Calculated properties

When the neutral silver vacancy in PtAgF6 (P-31c) (48 atoms per supercell) is calculated with r2SCAN, the density of states within about 0.4 eV of the Fermi level is 0.764 states/eV per atom.

We ran PBEsol on HfIrCuAl (F-43m) and found that its density of states within about 0.4 eV of the Fermi level is 0.553 states/eV per atom.

We ran r2SCAN on magnesium at the titanium position (site 1 of 3) in ZrTi3Pt4Si4 (Pm) (site fraction 1/6) and found that its substitution energy is 1.36 eV.

We ran HSEsol on the Sr4In2Ga(10-11) surface (R-3m) (film thickness 9.5 Å) and found that its density of states within about 0.2 eV of the Fermi level is 1.101 states/eV per atom.

When BaPdCuSb2 (P4/nmm) is calculated with r2SCAN+SOC, the volume is 24.2 Å³ per atom.

When MoMn2Ga (Fm-3m) is calculated with optB86b-vdW (remark: doubtful: it includes the strain energy of another functional's geometry), the formation energy is 0.08 eV per atom.

We ran r2SCAN on neutral tellurium on the tin site in La4SnPTe2 (P2/m) (32 atoms per supercell) and found that its mean outward shift of the defect site's first shell of neighbours is 0.054 Å and its largest shift of a host atom is 0.070 Å.

When a two-dimensional (2D) nanosheet of Si2Te2I (P-1) (2 ML) is calculated with r2SCAN+D3(BJ), the electron affinity is 3.43 eV.